Calculated properties

According to rev-vdW-DF2//r2SCAN+rVV10, the reaction Si-H* + Ru(acac)2(CO)2 → Si-Ru(acac)(CO)2* + Hacac (Ru(acac)2(CO)2 = bis(acetylacetonato)dicarbonylruthenium) on Si(100)-(2×1):H with one H per dimer atom (2.36 nm² periodic slab model) (remark: r2SCAN+rVV10 missed its lab check on barriers; the saddle may be that of another motion) has a surface reaction barrier starting from the adsorbed state of 1.48 eV and a ΔE_TS (vs. separated reactants) of 0.94 eV.

At the optB88-vdW//r2SCAN+rVV10 level, the reaction C8H18O3P* → C8H17* + HO3P* at a full inhibitor layer of octylphosphonic acid (bound by OctPO3H2 → PC8H18O3* + ½ H2; 5.4 per nm²) on Cu (111), bare (1.48 nm² periodic slab model) (remark: r2SCAN+rVV10 missed its lab check on layers' densities and losses; a higher saddle may lie on the way; a surface atom is also pulled from its site; an unconfirmed saddle; other bonds change too) shows an activation energy (E_act) of 2.50 eV.

According to rev-vdW-DF2//r2SCAN+rVV10, the reaction HfCp2Cl2 → C10H9Cl2Hf* + H* (by C-H scission; HfCp2Cl2 = dichlorobis(cyclopentadienyl)hafnium) on Co (0001), bare (0.84 nm² periodic slab model) (remark: r2SCAN+rVV10 missed its lab check on barriers; crowded by its periodic images; the adsorbed molecule has a nearly broken bond) has a surface reaction barrier starting from the adsorbed state of 0.90 eV.

According to rev-vdW-DF2//r2SCAN+rVV10, the reaction C2H5S* → C2H4 + SH* at a full inhibitor layer of diethyl disulfide (bound by Et2S2 → 2 C2H5S*; 2.6 per nm²) on Mo (110), bare (1.54 nm² periodic slab model) (remark: r2SCAN+rVV10 missed its lab check on layers' densities and losses; from a constrained structure, not a true saddle; the saddle may be that of another motion) has an activation energy (E_act) of 0.92 eV.

According to r2SCAN+rVV10, the reaction O-H* + Hf(NEtMe)4 → O-Hf(NEtMe)3* + HNEtMe (Hf(NEtMe)4 = tetrakis(ethylmethylamido)hafnium) on hydroxyl-covered (1̄11) face of monoclinic-phase HfO₂ with 2.3 singly coordinated and 2.3 bridging OH species per nm² (1.31 nm² periodic slab model) (remark: this method missed its lab check on barriers) has a surface reaction barrier starting from the adsorbed state of 0.21 eV and a ΔE_TS (vs. separated reactants) of -2.29 eV.

At the r2SCAN+rVV10 level, the reaction MoCl5 → MoCl4* + Cl* on bare Ru(10-10) (0.92 nm² cell) (remark: this method missed its lab check on barriers; r2SCAN+rVV10's magnetism here may be an artefact) shows a surface reaction barrier starting from the adsorbed state of 0.22 eV and a ΔE_TS (vs. separated reactants) of -7.14 eV.

At the optB88-vdW//r2SCAN+rVV10 level, the reaction Ru(EtCp)2 → C14H17Ru* + H* (by C-H scission, on the surface's metal atoms; Ru(EtCp)2 = bis(ethylcyclopentadienyl)ruthenium) at a full inhibitor layer of (dimethylamino)dimethyl(octyl)silane (bound by SiMe2(nOct)(NMe2) → SiC12H28N* + ½ H2; 1.1 per nm²) on bare (100) face of TiN (1.78 nm² periodic slab model) (remark: not checked against measurements; its electronic state is in doubt) shows a surface reaction barrier starting from the adsorbed state of 1.82 eV.

At the rev-vdW-DF2//r2SCAN+rVV10 level, the reaction Mo(cht)(CO)2* + H2 → Mo(cht)(CO)(H2)* + CO on non-crystalline Ta₂O₅ (OH coverage 4.7 nm⁻²) carrying the Mo(cht)(CO)₂* fragment of Mo(cht)(CO)₃ → Mo(cht)(CO)₂* + CO (1.27 nm² periodic slab model) (remark: not checked against measurements; one patch of a glass that a learned potential made; the ligand could probably leave far faster unaided; the slab has a lower form) shows a surface reaction barrier starting from the adsorbed state of 1.87 eV and a ΔE_TS (vs. separated reactants) of 1.77 eV.